MnCl2 (P-3m1) | PBE+D2 (remark: not the ground state) | magnetic moment 1.67 μB/atom